{"compound": "(2×1) Si(100) with one hydrogen atom chemisorbed on each atom of the surface dimers", "system": "etch step (*Si)2(*SiH)SiBr + HF(g) → (*Si)2SiBrF + *SiH2 (HF breaking the Si-Si dimer bond), A_cell = 1.18 nm²", "method": "RPBE//r2SCAN+rVV10", "remark": "not checked against measurements", "reactant adsorption energy (negative if bound) [eV]": -0.01, "energy change on forming the product from the separated reactants [eV]": -0.54}
{"compound": "one K atom on free-standing monolayer 1H-WS2 with two S vacancies, one in each face and as close as they can be", "method": "HSE06+rVV10 on r2SCAN+rVV10 geometries", "remark": "the same calculation in r2SCAN+rVV10 missed its lab check", "maximum binding energy over all sites, relative to the free atom (positive = bound) [eV]": 2.64, "transition-state energy for penetration relative to the free atom [eV]": 6.41, "most favorable site energy, adatom on the perfect sheet as reference [eV]": -1.24, "energy difference between the penetration transition state and an adatom on the pristine sheet, positive if the transition state is higher [eV]": 7.81}
{"compound": "a-Ga₂O₃", "system": "Ga atom (bonded to 4 O; 2.93 Å from the defect) at an O vacancy holding one H (charge +1; as H on metal; the missing O was bonded to 3 Ga; nearest metals Ga at 1.7 Å, Ga at 2.0 Å, Ga at 2.0 Å, Ga at 2.9 Å and Ga at 3.1 Å)", "method": "HSE06 on r2SCAN geometries", "remark": "such values missed their lab check; a learned potential made the glass", "NQCC C_Q for Ga-71 [MHz]": 27.4}
{"compound": "the reaction SiCl2* → SiCl* + Cl* on Ir(111)", "method": "rev-vdW-DF2", "remark": "not checked against measurements", "reaction energy E_rxn, non-interacting separate adsorbates [eV]": -0.27}
{"compound": "clean Ru(0001) surface", "system": "tetrakis(tert-butoxo)hafnium adsorbed on a full inhibitor layer of trimethoxy(propyl)silane (bound by Si(nPr)(OMe)3 → SiC6H15O3* + ½ H2; 1.9 per nm²), in-plane cell area 1.57 nm²", "method": "rev-vdW-DF2//r2SCAN+rVV10", "remark": "not checked against measurements", "adsorption energy for molecular (undissociated) adsorption, negative if favorable [eV]": -0.83}
{"compound": "Gd-substituted AlN in the rocksalt structure (Gd cation-site fraction 8.33%)", "system": "stress-free, Al₄₄Gd₄N₄₈ SQS supercell, one configuration", "method": "DFT-r2SCAN", "remark": "the same calculation in HSE06 missed its lab check; 4f levels left out", "calculated bandgap energy (counting any defect levels) [eV]": 3.1}
{"compound": "fluorinated α-phase Al₂O₃(0001) with 10.2 F per square nanometre", "system": "ligand transfer F* + SiCl4 → Cl* + SiFCl3, which hands Cl to a top Al atom (originally bonded to 2 O and 2 F), 1.37 nm² slab cell", "method": "r2SCAN+rVV10", "remark": "not checked against measurements; the starting site has a lower form", "adsorption energy before reaction (negative if bound) [eV]": -0.39, "E_rxn, isolated reactants to isolated products [eV]": -0.34, "energy of the adsorbed products relative to the separated reactants, before desorption [eV]": -0.87, "desorption energy of the gaseous reaction product [eV]": 0.53}
{"compound": "a-InGaZnO₄ (low density, 5.24 g/cc)", "system": "In atom (bonded to 5 O; 3.29 Å from the defect) at an O vacancy holding one H (charge -1; as H on metal; the missing O was bonded to 1 In, 1 Ga and 1 Zn; nearest metals Ga at 1.8 Å, Zn at 2.1 Å, In at 2.3 Å, Zn at 2.9 Å and Zn at 3.2 Å)", "method": "DFT-r2SCAN", "remark": "not checked against measurements; a learned potential made the glass; it may ionize in a larger cell; metals trap two of the electrons, and in HSE06 such forms are almost never as stable as charge +1; without the cell's charged background, about 0.2 eV higher per unit of positive charge; with the core hole its sign may differ", "In 1s BE shift (initial state only) vs. mean In BE of the defect-free film [eV]": 0.09, "initial-state ΔBE(In 1s) vs. the same atom without the defect [eV]": 0.12}
{"compound": "rutile tin dioxide", "system": "tin–oxygen divacancy, ground-state configuration in each charge state", "method": "DFT-HSE06", "remark": "not checked against measurements", "charge-state -2 relaxation volume, Fermi level pinned to the valence band edge [Å³]": 7.4, "relaxation volume in charge state -2 with the Fermi level at the conduction band minimum [Å³]": -10.2, "biaxial strain coefficient of the formation energy ((001) plane, tensile strain positive) in charge state -2, Fermi energy at the valence-band maximum [meV/%]": -174, "strain derivative of the defect formation energy under uniaxial tension along [100], charge state -2, Fermi level at the VBM [meV/%]": -36}
{"compound": "In-Ga-Zn oxide (amorphous, 1:1:4 metal atomic ratio)", "system": "Zn atom (bonded to 4 O; 3.38 Å from the defect) at an O vacancy (charge +2; the missing O was bonded to 1 In, 1 Ga and 1 Zn; nearest metals In at 2.2 Å, Zn at 2.3 Å, Ga at 2.8 Å, Zn at 3.1 Å and Zn at 3.4 Å)", "method": "HSE06 on r2SCAN geometries", "remark": "such values missed their lab check; a learned potential made the glass", "⁶⁷Zn quadrupole coupling C_Q (eQV_zz/h) [MHz]": -12.0}
{"compound": "baddeleyite-type hafnium oxide", "system": "interstitial C, charge +1, spin 1/2, about C1 symmetry, nucleus: Hf with 7 O at 2.05 to 2.34 Å and 1 C at 2.32 Å, 2.32 Å from the atom with the most spin", "method": "r2SCAN on HSE06 geometries", "N↑ − N↓ in the atom's Voronoi cell [electrons]": -0.010}
{"compound": "tetragonal perovskite barium titanate", "system": "interstitial C, using elemental reference phases for the atomic chemical potentials", "method": "DFT-HSE06", "remark": "the perfect host is probably unstable at 0 K; a lower state may be missing; not checked against measurements", "formation energy with the Fermi level at midgap [eV]": 0.73, "equilibrium charge state for a mid-gap Fermi level [e]": 4, "formation energy at the VBM for charge state +4 [eV]": -6.00, "formation energy at the VBM for charge state +2 [eV]": -0.19}